formula	system	method	remark	shortest O(adsorbate)-Hf(surface) bond length [Å]	H-bond distance (shortest), adsorbate O-H donor, H···O acceptor [Å]	largest C-O bond length change, adsorbed minus free molecule [Å]	largest O-H bond length change, adsorbed minus free molecule [Å]	largest C-H bond length change, adsorbed minus free molecule [Å]
MeOH adsorbed on fluorinated monoclinic HfO2(001), with 7.6 bridging F per nm²	coverage 0.95 per nm², intact	r2SCAN+rVV10	one of several forms of this termination; the surface is metastable, as it has a lower form	2.24	1.91	0.023	0.023	-0.006